[r2SCAN meta-GGA] Pd2TaZn, (110)-oriented film, thickness ≈ 8 Å, Pt substituted for the outermost Pd: work function Φ = 4.84 eV